DFT results

Calculations on rhombohedral Mg$_{2}$GeSiO$_{6}$ (R3) with rigid-ion Morse (force field) yield an isotropic shear modulus μ (Hill approximation) of 88.37 GPa, a Hill Young's modulus E$_{H}$ of 230.2 GPa, a C11 of 382.3 GPa, a C12 of 158.6 GPa, a C13 of 88.76 GPa and a C33 of 327.3 GPa.
With MEAM (force field), we obtain for TiV (Pm-3m) an isotropic shear modulus μ (Hill approximation) of 68.03 GPa, a Hill Young's modulus E$_{H}$ of 175.3 GPa, an energy per atom referenced to the P-6m2 structure of -80.29 meV/atom and a Poisson's ratio ν$_{H}$ in the Hill approximation of 0.288.
Calculations on cubic NaPbI$_{3}$ (sodium lead iodide) (Pm-3m) with BLYP yield an isotropic shear modulus μ (Hill approximation) of 4.57 GPa, a Hill Young's modulus E$_{H}$ of 12.20 GPa, a C11 of 28.30 GPa, a C12 of 4.50 GPa and a C44 of 2.09 GPa.
With MACE-MPA-0 (machine-learned potential), we obtain for inverse perovskite Ca$_{3}$SnO an isotropic shear modulus μ (Hill approximation) of 44.41 GPa, a Hill Young's modulus E$_{H}$ of 107.2 GPa, a C11 of 105.7 GPa, a C12 of 38.32 GPa and a C44 of 53.42 GPa.
With SevenNet-0 (machine-learned potential), we obtain for tetragonal Ba$_{2}$TiPbO$_{6}$ (barium titanium lead oxide) (P4/mmm) an isotropic shear modulus μ (Hill approximation) of 74.48 GPa, a Hill Young's modulus E$_{H}$ of 185.4 GPa, a C11 of 224.1 GPa, a C12 of 74.61 GPa, a C13 of 69.47 GPa and a C33 of 215.8 GPa.
With DFT (PBEsol), we obtain for Li2NiHfS4 (P2/m) an isotropic shear modulus μ (Hill approximation) of 32.51 GPa and a Hill Young's modulus E$_{H}$ of 81.77 GPa.
With MACE-MPA-0 (machine-learned potential), we obtain for orthorhombic SrSc$_{2}$HfO$_{6}$ (strontium scandium hafnium oxide) (Pmc2$_{1}$) an isotropic shear modulus μ (Hill approximation) of 71.02 GPa, a Hill Young's modulus E$_{H}$ of 185.1 GPa, a Poisson's ratio ν$_{H}$ in the Hill approximation of 0.303, a longitudinal wave velocity of the polycrystalline aggregate of 6.448 km s⁻¹, a v$_{t}$ (polycrystal) of 3.429 km s⁻¹ and a Debye temperature from elastic wave velocities of 492.5 K.
With PET-OMAD-S (machine-learned potential), we obtain for tetragonal Cs$_{2}$GeSnCl$_{6}$ (P4/mmm) an isotropic shear modulus μ (Hill approximation) of 12.69 GPa, a Hill Young's modulus E$_{H}$ of 32.88 GPa, a C11 of 60.31 GPa, a C12 of 9.64 GPa, a C13 of 10.11 GPa and a C33 of 60.24 GPa.
With MACE-MPA-0 (machine-learned potential), we obtain for β-tritin tetranitride an isotropic shear modulus μ (Hill approximation) of 36.57 GPa, a Hill Young's modulus E$_{H}$ of 100.2 GPa, a C11 of 178.0 GPa, a C12 of 103.3 GPa, a C13 of 93.03 GPa and a C33 of 223.5 GPa. Experimentally, Sn3N4 (γ, spinel, Fd-3m) has a shear modulus of 64 GPa (nanoindentation).
Calculations on rhombohedral In$_{4}$C$_{3}$ (indium carbide) (R-3m) with SevenNet-0 (machine-learned potential) yield an isotropic shear modulus μ (Hill approximation) of 50.49 GPa, a Hill Young's modulus E$_{H}$ of 134.6 GPa, a C11 of 206.7 GPa, a C12 of 111.1 GPa, a C13 of 81.57 GPa and a C33 of 241.8 GPa.
With DFT-LDA, we obtain for hexagonal GaTe (P63/mmc) (remark: doubtful) an isotropic shear modulus μ (Hill approximation) of 15.24 GPa, a Hill Young's modulus E$_{H}$ of 37.88 GPa, a C11 of 75.64 GPa, a C12 of 26.89 GPa, a C13 of 13.09 GPa and a C33 of 19.14 GPa.
With DFT (PBE), we obtain for trigonal Y$_{2}$AlN$_{3}$ (yttrium aluminum nitride) (P-3m1) an isotropic shear modulus μ (Hill approximation) of 82.64 GPa, a Hill Young's modulus E$_{H}$ of 214.1 GPa, a C11 of 299.2 GPa, a C12 of 132.2 GPa and a C13 of 85.44 GPa.
With EAM (force field), we obtain for tetragonal Ti-Cu-Al compound Ti$_{7}$Cu$_{3}$Al$_{4}$ (P4mm) an isotropic shear modulus μ (Hill approximation) of 26.90 GPa, a Hill Young's modulus E$_{H}$ of 72.81 GPa, a C11 of 123.3 GPa, a C12 of 51.06 GPa, a C13 of 75.86 GPa and a C33 of 92.56 GPa.
Calculations on cubic ordered PbS$_{0.5}$Se$_{0.5}$ (Fd-3m) with PET-MAD-S 1.6 (machine-learned potential) yield an isotropic shear modulus μ (Hill approximation) of 24.59 GPa, a Hill Young's modulus E$_{H}$ of 63.70 GPa, a maximum zone-centre phonon frequency ω$_{max}$ of the modelled cell of 186.9 cm⁻¹, an energy difference ΔE with respect to the Pmm2 ordered configuration of -6.697 meV/atom, a Poisson's ratio ν$_{H}$ in the Hill approximation of 0.295 and a longitudinal wave velocity of the polycrystalline aggregate of 3.304 km s⁻¹.
Calculations on orthorhombic Sr-In-Ga compound SrInGa (Pnma) with MACE-MPA-0 (machine-learned potential) yield an isotropic shear modulus μ (Hill approximation) of 20.83 GPa and a Hill Young's modulus E$_{H}$ of 52.17 GPa.
Calculations on monoclinic hafnium germanate (HfGeO$_{4}$) (P2/c) with SevenNet-l3i5+D3(BJ) (machine-learned potential) yield an isotropic shear modulus μ (Hill approximation) of 52.39 GPa, a Hill Young's modulus E$_{H}$ of 143.0 GPa, a Poisson's ratio ν$_{H}$ in the Hill approximation of 0.365, a longitudinal wave velocity of the polycrystalline aggregate of 5.875 km s⁻¹, a v$_{t}$ (polycrystal) of 2.712 km s⁻¹ and a Debye temperature from elastic wave velocities of 394.6 K.